DFT results

formula	symmetry	case	theory	remark	result
cubic yttrium(III) oxide	-	V(O)-V(O) associate, charge +1, spin 1/2, about C2 symmetry, nucleus: Y with 4 O at 2.23 to 2.24 Å, with the most spin	PBEsol on HSE06 geometries	hardly checked against measurements for such a metal; the orbital term is left out, and may be large; the isotropic part lacks core polarization	isotropic ⁸⁹Y hyperfine coupling a 7.22 MHz; axial ⁸⁹Y hyperfine coupling b (A∥ = a + 2b) -6.06 MHz
a-SiO2 slab with 4.1 surface OH per nm²	-	octylphosphonic acid adsorbed, cell footprint 2.90 nm², gas pressure set to 10 Pa	transition-state theory on optB88-vdW//r²SCAN+rVV10	not checked against measurements; one patch of a glass that a learned potential made; the slab has a lower form	log10 of the equilibrium fractional coverage by the intact molecule, ignoring reactions (250 °C) 0.0
gaseous TaBr2	-	name: tantalum dibromide	ωB97X-D3(BJ)	a ground state's spin is unsure	Hirshfeld charge on the Ta atom 0.32 e; Hirshfeld charge on each Br atom -0.16 e; Hirshfeld spin population on the Ta atom 2.94; Hirshfeld spin population on each Br atom 0.03
FE-phase ZrO2 (Pca21) with [La] = 6.25% of cation sites, compensating [V_O] = 1.56% of O sites and the dopants filling consecutive cation c-planes one by one	-	zero stress, Zr30La2O63 supercell, lowest-energy unconstrained polarization switching path found for 32 formula units	DFT (r2SCAN)	not checked against measurements	switching barrier 14.2 meV per formula unit
O-substituted monolayer MoS2 (5.7 S replaced per nm², 2 O per replaced S)	-	reaction S(surface) + O2(g) → 2 O(surface) + 1/2 S2(g), surface unit cell of 1.40 nm²	RPBE//r²SCAN+rVV10	not checked against measurements; a rebuilt layer, which a real surface needn't reach	mean reaction energy (from zero up to this coverage) -1.36 eV
asymmetric 48.2° grain boundary (5 -7 1)/(-1 -1 1) (Σ15) in L12 Ni3Si	-	-	LAK + Landauer transport	the same calculation in r2SCAN missed its lab check on pure metals' clean boundaries; a form of nearly equal energy has another resistance	specific resistance 8.86 fΩ m²; mean electron reflection probability (incident from the (5 -7 1) grain) 75.5 %; mean electron reflection probability (incident from the (-1 -1 1) grain) 75.7 %; Landauer conductance per area 0.08530 ×10¹⁵ S/m²
Si0.5Ge0.5(100)-(2×1), with one H on each dimer atom, then modified (H replaced by F: 4.9 per nm²)	-	recoil ejection of SiF3 from the surface, SiF3 with 1 Si-Ge bond to the surface given 4.057 eV of translational energy straight out along the normal, its Si starting 0.89 Å under the highest atom, single run in a 1.22 nm² cell at 0 K	r²SCAN molecular dynamics	-	largest displacement in the slab (as the SiF3 comes clear) 0.68 Å
CFO* dissociation to CF* + O* at the (111) surface of iridium	-	-	harmonic transition-state theory on RPBE//rev-vdW-DF2	-	log10 of the forward rate constant in s⁻¹ (200 °C) -7.2; log10 of the forward rate constant in s⁻¹ (300 °C) -3.7; log10 of the forward rate constant in s⁻¹ (400 °C) -1.3; log10 of the backward rate constant in s⁻¹ (300 °C, per site at unit coverages) -2.1
In/Ta co-substituted rutile TiO2 (1 In and 1 Ta per 8 f.u., each replacing one Ti)	-	configuration: lowest energy found, geometry: stress-free, space group: P1, axes: ideal rutile with a ≤ b, single domain, 0 K, fixed strain	DFT (PBEsol)	the same calculation in r2SCAN+rVV10 missed its lab check; functionals give different space groups; the cell is polar, so this may be a frozen ferroelectric's response; undoped rutile TiO2 comes out much too soft	mean static permittivity 163; static permittivity along a 170; static permittivity along b 192; static permittivity along c 127
the reactant complex of the gas-phase oxidative addition Ru(tmm)(CO)2 + NH3 → RuH(NH2)(tmm)(CO)2	-	singlet; tmm: trimethylenemethane	r²SCAN-D4//ωB97X-D3(BJ)	not checked against measurements	enthalpy at 298 K relative to the separated reactants -120.7 kJ/mol
splitting of Co(CH2CHCH)(CO)3* into Co(CO)3* + CH2CHCH* on the mixed cobalt/silicon-terminated CoSi(100) surface	-	-	optB88-vdW//rev-vdW-DF2	the same calculation in rev-vdW-DF2 missed its lab check; no saddle, as the path falls straight to the products; the top lies below the separated reactants or products	energy of the proposed path's top above the adsorbed reactant -0.13 eV
bulk GaAs (F-43m) in which N substitutes for 6.25% of the As (N_N = 1.4×10²¹ cm⁻³)	-	neutral dopants in a periodic supercell, undoped r2SCAN lattice parameters, without SOC	TASK on r²SCAN geometries	the same calculation in HSE06 missed its lab check	computed change in the band gap on doping (between the host-like band edges) -0.745 eV
cubic niobium metal (Nb)	No. 229	1/2⟨111⟩ edge dislocation with an H interstitial, b = 1/2⟨111⟩, line direction ⟨112⟩, slip plane (110), defect spacing of 8.0 Å along the line	DFT (PBEsol)	-	distance from H to its nearest atom (in the bulk) 1.9 Å; Löwdin charge of H (in the bulk) -0.11 e
splitting of Al(CH2CHCH2)(C2H5)2* into Al(CH2CHCH2)(C2H5)* + C2H5* on the mixed aluminum/rhodium-terminated RhAl(110) surface	-	-	harmonic transition-state theory on optB88-vdW//rev-vdW-DF2	the same calculation in rev-vdW-DF2 missed its lab check on barriers; a bond is so stretched that an adsorbate may be little more than its pieces	log10 of the backward rate constant in s⁻¹ (300 °C, per site at unit coverages) 10.0
nitrogen substituting for oxygen in amorphous indium zinc oxide with In:Zn = 1:1	-	on a fourfold-coordinated O site with In neighbors at 2.08, 2.09, 2.26 and 2.33 Å in the defect-free host	HISS	a learned potential made the glass; not checked against measurements, and a related check on crystals missed; one site in one model; includes a lasting rearrangement of the glass	transition level below conduction band (+1/-1) 1.04 eV; transition level above valence band (+1/-1) 1.80 eV
oxidative attack by aqueous H2O2 on the Ge–H bond of the Ge model cluster GeH(GeH3)2-H	-	extra explicit H2O: 2, etchant: 1 mol/L, mechanism: one-step oxidation	PBE0-D3(BJ)/SMD//B3LYP-D4	this method missed its lab check	Gibbs energy of the reactant complex relative to the separated reactants (25 °C) 24.7 kJ/mol; Gibbs energy of the transition state relative to the separated reactants (Ge-O forms, H-O forms, Ge-H breaks, O-O breaks and 3 H transfers, 25 °C) 123.3 kJ/mol; Gibbs energy of the product complex relative to the separated reactants (25 °C) -337.4 kJ/mol
the aqueous cleavage of the Si-H bond of Si(OSiH3)(SiH3)2-H (a cluster model of silicon's native oxide) by HF2⁻	-	3 further explicit waters, etchant at 1 mol/L, associative path	LC-ωPBE-D3(BJ)/SMD//B3LYP-D4	this method missed its lab check	Gibbs energy of the reactant complex relative to the separated reactants (25 °C) 35.5 kJ/mol; Gibbs energy of the intermediate relative to the separated reactants (adduct, 25 °C) 33.9 kJ/mol; Gibbs energy of the second transition state relative to the separated reactants (Si-F forms, Si-H breaks and H transfer, 25 °C) 71.9 kJ/mol; Gibbs energy of the product complex relative to the separated reactants (25 °C) -61.3 kJ/mol
the reaction CH3CCHC* → CH3C* + CHC* on Ni/Si-terminated NiSi(111)	-	-	rev-vdW-DF2	not checked against measurements	reaction energy (each species adsorbed separately) 0.75 eV
reaction RuO(PhEt)* → Ru(PhEt)* + O* on Ru(10-11)	-	PhEt: ethylbenzene	harmonic transition-state theory on rev-vdW-DF2	this method missed its lab check on barriers	log10 of the forward rate constant in s⁻¹ (200 °C) 8.8; log10 of the forward rate constant in s⁻¹ (300 °C) 9.7; log10 of the forward rate constant in s⁻¹ (400 °C) 10.3; log10 of the backward rate constant in s⁻¹ (300 °C, per site at unit coverages) 8.5
[CrO2Cl2(H2O)2] in aqueous solution	-	geometry: distorted octahedral, multiplicity: 1	B3LYP-D4/C-PCM with no outer waters	-	O-H bond length of the most positive H 0.972 Å; zero-point energy 155.2 kJ/mol; coordination number of Cr 6
wurtzite AlN containing 16.7 at.% lanthanum relative to total cations	-	(0001) film, +3% biaxial strain, one Al40La8N48 SQS	DFT (PBEsol)	the same calculation in r2SCAN+rVV10 missed its lab check	electromechanical coupling kt² 10.3 %
a-Al2O3 slab with 7.2 surface OH per nm²	-	benzoic acid adsorbed, cell footprint 1.11 nm², gas pressure set to 10 Pa	transition-state theory on ωB97M-V//r²SCAN+rVV10	not checked against measurements; includes a surface proton's move; one patch of a glass that a learned potential made; the slab has a lower form	log10 of the equilibrium fractional coverage by the intact molecule, ignoring reactions (250 °C) -0.2
InGaZnO4 in a low-density amorphous state at 5.53 g/cm³	-	O atom (of a hydroxyl; neighbours Zn at 1.97 Å (which has 4 O), Ga at 2.21 Å (5 O), In at 2.25 Å (6 O); H at 0.968 Å; 0.97 Å from the defect) at interstitial H (charge +1; as a hydroxyl; nearest metals Zn at 2.5 Å, Ga at 2.7 Å, In at 2.8 Å, Zn at 2.9 Å and Zn at 3.0 Å)	r²SCAN ΔSCF	a learned potential made the glass; without the cell's charged background, about 0.2 eV higher per unit of positive charge	core-level O 1s binding-energy shift (relative to its element's mean in the defect-free film) 2.03 eV
amorphous InGaZnO_x (In/Ga/Zn molar ratio 2/2/1)	-	O atom (bonded to 1 In, 2 Ga and 1 Zn at 1.93 to 2.18 Å), pristine, quenched model 3	DFT (r2SCAN)	such values missed their lab check; a learned potential made the glass	quadrupole coupling C_Q of ¹⁷O 3.14 MHz; field-gradient asymmetry η 0.48
the reaction Mo(acac)* → Mo* + acac* on Mo(321)	-	acac: acetylacetonate	rev-vdW-DF2	this method missed its lab check	activation barrier from the adsorbed reactant 0.51 eV
an isolated pair of neutral As and Ir atoms	-	lowest electronic state found, classical scattering by the repulsive part of the potential, As striking Ir at rest, by laboratory energy	scalar-relativistic r²SCAN	not checked against measurements	nuclear stopping cross section (at 139 eV) 261 eV Å²; nuclear stopping cross section (at 417 eV) 518 eV Å²; nuclear stopping cross section (at 1390 eV) 979 eV Å²; nuclear stopping cross section (at 4169 eV) 1640 eV Å²
β-silicon nitride	-	H(i)-Si(N) associate, charge +1, spin 1/2, on the N site with 3 Si at a mean 1.74 Å, about Cs symmetry, nucleus: Si with 4 N at 1.70 to 1.83 Å, 4.62 Å from the atom with the most spin	PBEsol on HSE06 geometries	this charge is never the stable one	net spin on the atom (in its Voronoi cell) 0.008 electrons
Si-Si oxidation in the Si(OH)3-SiH3 silicon cluster model by H2O2(aq)	-	2 more waters included explicitly, 1 mol dm⁻³ etchant, oxidation proceeds stepwise	LC-ωPBE-D3(BJ)/SMD//B3LYP-D4	this method missed its lab check; the change with temperature is unreliable	log10 of the Eyring rate per bond in s⁻¹ (80 °C, 1 mol/L of etchant) -5.5
polar orthorhombic (Pca21) ZrO2 with N on 3.12% of the anion sites and H on 3.12% of the anion sites	-	stress-free, Zr32O60N2H2 cell	r²SCAN+rVV10	not checked against measurements	Hill bulk modulus 214 GPa; Hill shear modulus 106 GPa
IrCl3* on Si-terminated IrSi(011) (setting with b < a < c)	-	-	rev-vdW-DF2	a bond is so stretched that an adsorbate may be little more than its pieces; some starts fell apart, so it may be short-lived	zero-point energy change on adsorption 0.02 eV; net Bader charge on the adsorbate -1.62 e; work function change on adsorption (one adsorbate per 1.57 nm²) 0.38 eV; highest harmonic wavenumber of the adsorbate 339 cm-1
reaction [Zn(H2O)6]²⁺ + NH2OH ⇌ [Zn(NH2OH)(H2O)5]²⁺ + H2O in aqueous solution	-	ligand, in any protonation state: hydroxylamine	PBE0-D3(BJ)/SMD//B3LYP-D4 with 12 explicit outer waters	the same calculation in ωB97M-V/SMD missed its lab check; the method's mean absolute error on like measurements is 2.2 log units	log10 of the binding constant at 25 °C 2.0
interstitial H in amorphous In-Ga oxide (In:Ga = 2:1)	-	mean over samples	hybrid DFT (HSE06)	a learned potential made the glass; the activation energy is too high, to judge by measurements	long-range migration barrier from the deepest site (charge +1) 1.38 eV